{"formula": "Y3FeC3", "sg": "Cmcm", "xc": "r2SCAN meta-GGA", "main component V_zz of the EFG tensor at Fe [×10²¹ V/m²]": -4.91, "Fe-site field-gradient asymmetry parameter": 0.50}
{"formula": "TlLa2FeO6", "sg": "P2_1/c", "xc": "r2SCAN+U", "main component V_zz of the EFG tensor at La [×10²¹ V/m²]": -13.1, "La-site field-gradient asymmetry parameter": 0.25, "abs(C_Q) for La [MHz]": 65.3, "La NQR frequency ν_NQR (highest line) [MHz]": 13.9, "main component V_zz of the EFG tensor at Fe [×10²¹ V/m²]": -1.38, "Fe-site field-gradient asymmetry parameter": 0.99}
{"formula": "BiCu2O2(PO4)", "sg": "Pnma", "xc": "r2SCAN+U", "main component V_zz of the EFG tensor at Bi [×10²¹ V/m²]": -48.9, "Bi-site field-gradient asymmetry parameter": 0.17, "abs(C_Q) for Bi [MHz]": 499, "Bi NQR frequency ν_NQR (highest line) [MHz]": 82.9, "main component V_zz of the EFG tensor at P [×10²¹ V/m²]": -2.48, "P-site field-gradient asymmetry parameter": 0.43}
{"formula": "Na2InPuTe4", "sg": "P2/m", "xc": "r2SCAN+rVV10", "main component V_zz of the EFG tensor at In [×10²¹ V/m²]": 4.68, "In-site field-gradient asymmetry parameter": 0.19, "abs(C_Q) for In [MHz]": 87.4, "In NQR frequency ν_NQR (highest line) [MHz]": 14.5}
{"formula": "YPdGa2Al", "sg": "I-4m2", "xc": "r2SCAN meta-GGA", "main component V_zz of the EFG tensor at Y [×10²¹ V/m²]": 3.02, "Y-site field-gradient asymmetry parameter": 0.00, "main component V_zz of the EFG tensor at Pd [×10²¹ V/m²]": -2.32, "Pd-site field-gradient asymmetry parameter": 0.00, "abs(C_Q) for Pd [MHz]": 37.1, "Pd NQR frequency ν_NQR (highest line) [MHz]": 11.1}
{"formula": "K2Cd3F8", "sg": "C2/m", "xc": "r2SCAN meta-GGA", "main component V_zz of the EFG tensor at K [×10²¹ V/m²]": -1.02, "K-site field-gradient asymmetry parameter": 0.20, "abs(C_Q) for K [MHz]": 1.48, "K NQR frequency ν_NQR (highest line) [MHz]": 0.746}
{"formula": "K2Cd2OSe2", "sg": "C2/m", "xc": "r2SCAN+rVV10", "main component V_zz of the EFG tensor at O [×10²¹ V/m²]": 10.9, "O-site field-gradient asymmetry parameter": 0.03, "abs(C_Q) for O [MHz]": 6.75, "O NQR frequency ν_NQR (highest line) [MHz]": 2.03, "main component V_zz of the EFG tensor at Se [×10²¹ V/m²]": -6.23, "Se-site field-gradient asymmetry parameter": 0.59}
{"formula": "TaRhPt2", "sg": "I4/mmm", "xc": "r2SCAN meta-GGA", "main component V_zz of the EFG tensor at Ta [×10²¹ V/m²]": -7.71, "Ta-site field-gradient asymmetry parameter": 0.00, "abs(C_Q) for Ta [MHz]": 591, "Ta NQR frequency ν_NQR (highest line) [MHz]": 127, "main component V_zz of the EFG tensor at Rh [×10²¹ V/m²]": -11.1, "Rh-site field-gradient asymmetry parameter": 0.00}
{"formula": "RbUOBr4", "sg": "C2/m", "xc": "r2SCAN+rVV10", "main component V_zz of the EFG tensor at Rb [×10²¹ V/m²]": 1.76, "Rb-site field-gradient asymmetry parameter": 0.51, "abs(C_Q) for Rb [MHz]": 5.68, "Rb NQR frequency ν_NQR (highest line) [MHz]": 2.96, "main component V_zz of the EFG tensor at O [×10²¹ V/m²]": 2.41, "O-site field-gradient asymmetry parameter": 0.20}
{"formula": "CoRhTe4", "sg": "P2/m", "xc": "r2SCAN+rVV10", "main component V_zz of the EFG tensor at Co [×10²¹ V/m²]": 1.95, "Co-site field-gradient asymmetry parameter": 0.35, "abs(C_Q) for Co [MHz]": 19.8, "Co NQR frequency ν_NQR (highest line) [MHz]": 4.19, "main component V_zz of the EFG tensor at Rh [×10²¹ V/m²]": 1.47, "Rh-site field-gradient asymmetry parameter": 0.36}
{"formula": "BaAg2Te2", "sg": "I4/mmm", "xc": "r2SCAN+rVV10", "main component V_zz of the EFG tensor at Te [×10²¹ V/m²]": 11.4, "Te-site field-gradient asymmetry parameter": 0.00}
{"formula": "marinite Li2Mn(SO4)2", "xc": "r2SCAN+U", "main component V_zz of the EFG tensor at Li [×10²¹ V/m²]": -0.068, "Li-site field-gradient asymmetry parameter": 0.04, "abs(C_Q) for Li [MHz]": 0.066, "Li NQR frequency ν_NQR (highest line) [MHz]": 0.033, "main component V_zz of the EFG tensor at Mn [×10²¹ V/m²]": -2.36, "Mn-site field-gradient asymmetry parameter": 0.53}
{"formula": "Ba2InF8", "sg": "P-1", "xc": "r2SCAN meta-GGA", "main component V_zz of the EFG tensor at Ba [×10²¹ V/m²]": 6.87, "Ba-site field-gradient asymmetry parameter": 0.59, "abs(C_Q) for Ba [MHz]": 39.2, "Ba NQR frequency ν_NQR (highest line) [MHz]": 20.7, "main component V_zz of the EFG tensor at In [×10²¹ V/m²]": -6.59, "In-site field-gradient asymmetry parameter": 0.42}
{"formula": "Cu2MgSbS4", "sg": "I-42m", "xc": "r2SCAN meta-GGA", "main component V_zz of the EFG tensor at Cu [×10²¹ V/m²]": -1.13, "Cu-site field-gradient asymmetry parameter": 0.00, "abs(C_Q) for Cu [MHz]": 6.02, "Cu NQR frequency ν_NQR (highest line) [MHz]": 3.01, "main component V_zz of the EFG tensor at Mg [×10²¹ V/m²]": -0.40, "Mg-site field-gradient asymmetry parameter": 0.00}
{"formula": "ScCoRuSi2", "sg": "I-4m2", "xc": "r2SCAN meta-GGA", "main component V_zz of the EFG tensor at Sc [×10²¹ V/m²]": -2.58, "Sc-site field-gradient asymmetry parameter": 0.00, "abs(C_Q) for Sc [MHz]": 13.7, "Sc NQR frequency ν_NQR (highest line) [MHz]": 2.94, "main component V_zz of the EFG tensor at Co [×10²¹ V/m²]": 0.88, "Co-site field-gradient asymmetry parameter": 0.00}
{"formula": "MgPt9Ga2", "sg": "P4/mmm", "xc": "r2SCAN meta-GGA", "main component V_zz of the EFG tensor at Mg [×10²¹ V/m²]": 0.04, "main component V_zz of the EFG tensor at Ga [×10²¹ V/m²]": -0.05, "Ga-site field-gradient asymmetry parameter": 0.00, "abs(C_Q) for Ga [MHz]": 0.200, "Ga NQR frequency ν_NQR (highest line) [MHz]": 0.100}
{"formula": "Ta5VC6", "sg": "C2/m", "xc": "r2SCAN meta-GGA", "main component V_zz of the EFG tensor at V [×10²¹ V/m²]": 0.86, "V-site field-gradient asymmetry parameter": 0.64, "abs(C_Q) for V [MHz]": 1.08, "V NQR frequency ν_NQR (highest line) [MHz]": 0.221}
{"formula": "Sr2Sc4As3O2", "sg": "I4/mmm", "xc": "r2SCAN meta-GGA", "main component V_zz of the EFG tensor at Sr [×10²¹ V/m²]": -0.94, "Sr-site field-gradient asymmetry parameter": 0.00, "abs(C_Q) for Sr [MHz]": 6.92, "Sr NQR frequency ν_NQR (highest line) [MHz]": 1.15, "main component V_zz of the EFG tensor at Sc [×10²¹ V/m²]": -4.48, "Sc-site field-gradient asymmetry parameter": 0.68}
{"formula": "C11H9F3RuS", "sg": "P-1", "xc": "r2SCAN+rVV10", "main component V_zz of the EFG tensor at Ru [×10²¹ V/m²]": 11.4, "Ru-site field-gradient asymmetry parameter": 0.17, "abs(C_Q) for Ru [MHz]": 127, "Ru NQR frequency ν_NQR (highest line) [MHz]": 37.9, "main component V_zz of the EFG tensor at S [×10²¹ V/m²]": -28.8, "S-site field-gradient asymmetry parameter": 0.64}
{"formula": "Na2NpSnO6", "sg": "P2_1/c", "xc": "r2SCAN+U", "main component V_zz of the EFG tensor at Na [×10²¹ V/m²]": -0.68, "Na-site field-gradient asymmetry parameter": 0.28, "abs(C_Q) for Na [MHz]": 1.71, "Na NQR frequency ν_NQR (highest line) [MHz]": 0.864, "main component V_zz of the EFG tensor at Sn [×10²¹ V/m²]": 1.23, "Sn-site field-gradient asymmetry parameter": 0.92}
{"formula": "Cs3K2AgBi2", "sg": "R-3m", "xc": "r2SCAN+rVV10", "main component V_zz of the EFG tensor at K [×10²¹ V/m²]": 0.96, "K-site field-gradient asymmetry parameter": 0.00, "abs(C_Q) for K [MHz]": 1.40, "K NQR frequency ν_NQR (highest line) [MHz]": 0.698, "main component V_zz of the EFG tensor at Ag [×10²¹ V/m²]": -20.6, "Ag-site field-gradient asymmetry parameter": 0.00}
{"formula": "Pt3TeS8", "sg": "R-3m", "xc": "r2SCAN+rVV10", "main component V_zz of the EFG tensor at Te [×10²¹ V/m²]": 10.1, "Te-site field-gradient asymmetry parameter": 0.00}
{"formula": "Ta3Cr", "sg": "P4/mmm", "xc": "r2SCAN meta-GGA", "main component V_zz of the EFG tensor at Cr [×10²¹ V/m²]": -0.28, "Cr-site field-gradient asymmetry parameter": 0.00, "abs(C_Q) for Cr [MHz]": 1.01, "Cr NQR frequency ν_NQR (highest line) [MHz]": 0.504}
{"formula": "La4AgGa", "sg": "P4/mcc", "xc": "r2SCAN meta-GGA", "main component V_zz of the EFG tensor at La [×10²¹ V/m²]": -19.3, "La-site field-gradient asymmetry parameter": 0.38, "abs(C_Q) for La [MHz]": 96.3, "La NQR frequency ν_NQR (highest line) [MHz]": 20.3, "main component V_zz of the EFG tensor at Ag [×10²¹ V/m²]": -6.43, "Ag-site field-gradient asymmetry parameter": 0.00}